{"formula": "amorphous InGaO_x (In/Ga = 2/1)", "case": "H atom (of a hydroxyl; nearest O at 0.991 and 1.75 Å; its O has In at 2.16 Å (which has 6 O), In at 2.27 Å (6 O), In at 2.32 Å (6 O)) at interstitial H (charge -1; as a hydroxyl; nearest metals In at 2.5 Å, In at 2.7 Å, In at 2.7 Å, In at 2.7 Å and In at 2.8 Å)", "xc": "LAK on r2SCAN geometries", "remark": "such values missed their lab check, which had only other elements; a learned potential made the glass; metals trap two of the electrons, and in HSE06 such forms are almost never as stable as charge +1; includes a lasting rearrangement of the glass", "C_Q(²H) [MHz]": 0.210, "η (EFG)": 0.07}
{"formula": "Ru", "sg": "P63/mmc", "case": "cleavage along a (0001) plane doped with Ag at Ru sites, silver sheet concentration 3.95/nm², equivalent to 1 in every 4 primitive planar cells, neutral supercell, split at an interlayer distance of 2.13 Å", "xc": "RPBE on rescaled r2SCAN geometries", "remark": "not checked against measurements", "relaxed work of separation W_sep (both surfaces combined) [J m⁻²]": 3.79}
{"formula": "an intermediate of the gas-phase reaction Ru(cyclo[CHCHCHCHN])(EtCp) + Si(CH3)(OSiH3)3 → Ru(cyclo[CHCHCHCHN])(CH3) + Si(OSiH3)3(cyclo[C(CH2CH3)CHCHCHCH])", "case": "singlet, whose only reacting bonds are the old Ru-C and the new Ru-C; second reactant: a molecular model of a methyl; surface modeled: a low-k organosilicate", "xc": "ωB97X-D3(BJ)", "Ru–C distance (bond broken in the reaction) [Å]": 2.20, "Ru-C Mayer bond order (bond broken by the reaction)": 2.33, "Si–C distance (bond broken in the reaction) [Å]": 2.60, "Si-C Mayer bond order (bond broken by the reaction)": 0.16, "d(Ru–C) for the bond formed by the reaction [Å]": 2.15, "Mayer bond order of the Ru–C bond formed in the reaction": 0.90}
{"formula": "VSi2", "sg": "P6222", "case": "free-standing (10-10) slab, 1.13 nm thick,, [1-210] transport at 300 K, 17-atomic-layer slab with two Si-terminated surfaces, each cleaved 0.64 Å above the underlying Si layer", "xc": "r2SCAN", "remark": "not checked against measurements; magnetic here, unlike the bulk, perhaps spuriously; functionals differ widely on its moments", "ballistic conductance per unit width for a Fermi level shift of -0.2 eV [G₀/nm]": 4.41, "ballistic conductance per unit width for a Fermi level shift of -0.1 eV [G₀/nm]": 3.97, "ballistic conductance per unit width for a Fermi level shift of +0.1 eV [G₀/nm]": 4.85, "ballistic conductance per unit width for a Fermi level shift of +0.2 eV [G₀/nm]": 5.00}